Simulation summary

DFT-LDA run on ReSTe (space group F-43m, cubic) (remark: doubtful: it includes the strain energy of another functional's geometry) finished: formation energy per atom = -0.47 eV atom⁻¹